Task: estimate the the study of a defect (r2SCAN+rVV10, along one configuration coordinate) result for Pd_As in anorpiment (diarsenic trisulfide).
Answer: FWHM of the defect emission band at room temperature 0.32 eV and defect Huang-Rhys factor S 13.3

Task: estimate the an optimally tuned hybrid (PBE-based) result for hexagonal Li2O2 (P63/mmc).
Answer: computed optimally tuned hybrid-functional separation between the lowest direct gap and the fundamental gap 0.00 eV, tuned percentage of short-range HF exchange 42.8 % and spread of the Wannier function used for tuning 1.65 Å²